DFT results

crystal & system & theory & remark & ΔBE(Ti 2p) vs. defect-free bulk [eV] \\
\hline
rutile (titanium dioxide) & point defect Ag(Ti), charge -3, atom: Ti with 6 O at 1.85 to 2.02 Å, 2.9 Å from the defect & HSE06 ΔSCF on r2SCAN geometries & such values missed their lab check, which had only other elements & -0.68 \\